First-principles data

Ca2Ag7 [Cmcm], r2SCAN structure, axes b < a < c by HSE06 + Boltzmann transport with a constant mean free path (remark: the same calculation in r2SCAN missed its lab check) -> apparent carrier density from the size of the mean Hall coefficient at 295 K 2.02 ×10²² cm⁻³, Hall mobility at 295 K per nm of mean free path 1.91 cm²/(V s)
α-NbPd$_{3}$, crystal structure from r2SCAN by HSE06 + Boltzmann transport with a constant mean free path (remark: the same calculation in r2SCAN missed its lab check) -> apparent carrier density from the size of the mean Hall coefficient at 295 K 3.56 ×10²² cm⁻³, Hall mobility at 295 K per nm of mean free path 1.19 cm²/(V s)
orthorhombic YOsB$_{2}$ [Pnma], structure optimized with r2SCAN, axes chosen so that c > a > b by r²SCAN + Boltzmann transport with a constant mean free path (remark: this method missed its lab check; the bands' parts of the mean Hall coefficient nearly cancel, so unequal scattering could change even its sign) -> apparent carrier density from the size of the mean Hall coefficient at 295 K 4.34 ×10²² cm⁻³, Hall mobility at 295 K per nm of mean free path 0.443 cm²/(V s)
rhombohedral Li$_{3}$Al$_{2}$ [R$\bar{3}$m], crystal structure from r2SCAN by r²SCAN + Boltzmann transport with a constant mean free path (remark: this method missed its lab check) -> apparent carrier density from the size of the mean Hall coefficient at 295 K 1.63 ×10²² cm⁻³, Hall mobility at 295 K per nm of mean free path 2.26 cm²/(V s)
tetragonal Ta$_{2}$Si [I4/mcm], crystal structure from r2SCAN by r²SCAN with spin–orbit coupling + Boltzmann transport with a constant mean free path (remark: the same calculation in r2SCAN missed its lab check) -> apparent carrier density from the size of the mean Hall coefficient at 295 K 0.849 ×10²² cm⁻³, Hall mobility at 295 K per nm of mean free path 3.14 cm²/(V s)
hexagonal LuPdAl [P$\bar{6}$2m], crystal structure from r2SCAN by PBEsol + Boltzmann transport with a constant mean free path (remark: the same calculation in r2SCAN missed its lab check; so anisotropic that a polycrystal's value can lie far from the mean) -> apparent carrier density from the size of the mean Hall coefficient at 295 K 6.70 ×10²² cm⁻³, Hall mobility at 295 K per nm of mean free path 0.726 cm²/(V s)
orthorhombic HfCoP [Pnma], structure optimized with r2SCAN, axes chosen so that c > a > b by HSE06 + Boltzmann transport with a constant mean free path (remark: the same calculation in r2SCAN missed its lab check; its Fermi surface is small, so slight doping could change this greatly) -> apparent carrier density from the size of the mean Hall coefficient at 295 K 0.166 ×10²² cm⁻³, Hall mobility at 295 K per nm of mean free path 1.96 cm²/(V s)
orthorhombic NaAuIn$_{2}$ [Cmcm], r²SCAN geometry, a < c < b setting by LAK + Boltzmann transport with a constant mean free path (remark: the same calculation in r2SCAN missed its lab check; the mean Hall coefficient's sign depends on the scattering that is assumed) -> apparent carrier density from the size of the mean Hall coefficient at 295 K 12.5 ×10²² cm⁻³, Hall mobility at 295 K per nm of mean free path 0.263 cm²/(V s)
orthorhombic YRh$_{3}$Si$_{2}$ [Imma], r2SCAN-optimized geometry with lattice parameters c < a < b by r²SCAN with spin–orbit coupling + Boltzmann transport with a constant mean free path (remark: the same calculation in r2SCAN missed its lab check; so anisotropic that a polycrystal's value can lie far from the mean) -> apparent carrier density from the size of the mean Hall coefficient at 295 K 0.370 ×10²² cm⁻³, Hall mobility at 295 K per nm of mean free path 4.50 cm²/(V s)
hexagonal Mg$_{2}$Ga [P$\bar{6}$2c], crystal structure from r2SCAN by r²SCAN + Boltzmann transport with a constant mean free path (remark: this method missed its lab check; the bands' parts of the mean Hall coefficient nearly cancel, so unequal scattering could change even its sign) -> apparent carrier density from the size of the mean Hall coefficient at 295 K 6.25 ×10²² cm⁻³, Hall mobility at 295 K per nm of mean free path 0.487 cm²/(V s)
CsCl-type CaHg [Pm$\bar{3}$m], crystal structure from r2SCAN by PBEsol + Boltzmann transport with a constant mean free path (remark: the same calculation in r2SCAN missed its lab check; the mean Hall coefficient's sign depends on the scattering that is assumed) -> apparent carrier density from the size of the mean Hall coefficient at 295 K 14.0 ×10²² cm⁻³, Hall mobility at 295 K per nm of mean free path 0.416 cm²/(V s)
hexagonal MoNiP [P$\bar{6}$2m], crystal structure from r2SCAN by HSE06 + Boltzmann transport with a constant mean free path (remark: the same calculation in r2SCAN missed its lab check) -> apparent carrier density from the size of the mean Hall coefficient at 295 K 1.00 ×10²² cm⁻³, Hall mobility at 295 K per nm of mean free path 3.70 cm²/(V s)
cubic Li$_{2}$AuGe [F$\bar{4}$3m], crystal structure from r2SCAN by r²SCAN with spin–orbit coupling + Boltzmann transport with a constant mean free path (remark: the same calculation in r2SCAN missed its lab check) -> apparent carrier density from the size of the mean Hall coefficient at 295 K 2.91 ×10²² cm⁻³, Hall mobility at 295 K per nm of mean free path 1.90 cm²/(V s)
Ca5Au3 [I4/mcm], r2SCAN structure by HSE06 + Boltzmann transport with a constant mean free path (remark: the same calculation in r2SCAN missed its lab check) -> apparent carrier density from the size of the mean Hall coefficient at 295 K 0.990 ×10²² cm⁻³, Hall mobility at 295 K per nm of mean free path 2.71 cm²/(V s)
LaGeI [P-3m1], r2SCAN structure by HSE06 + Boltzmann transport with a constant mean free path (remark: the same calculation in r2SCAN missed its lab check; without dispersion, so weakly bound layers or chains may lie too far apart; so anisotropic that a polycrystal's value can lie far from the mean; numerically unsure, as it hardly conducts in one direction) -> apparent carrier density from the size of the mean Hall coefficient at 295 K 0.363 ×10²² cm⁻³
LuNiSi2 [Cmcm], r2SCAN structure, axes a < c < b by r²SCAN with spin–orbit coupling + Boltzmann transport with a constant mean free path (remark: the same calculation in r2SCAN missed its lab check) -> apparent carrier density from the size of the mean Hall coefficient at 295 K 3.50 ×10²² cm⁻³, Hall mobility at 295 K per nm of mean free path 1.25 cm²/(V s)